Task: estimate the HISS result for Co₂FeB₄ [Immm, No. 71].
Answer: N(E) within ~0.2 eV of E_F 0.132 states/eV per atom, DOS spin polarization near E_F 5.55 % and maximum site-projected spin moment 2.873 μB

Task: estimate the r2SCAN0 result for Na₂O [Fd3̄m, No. 227].
Answer: theoretical min. direct gap 3.212 eV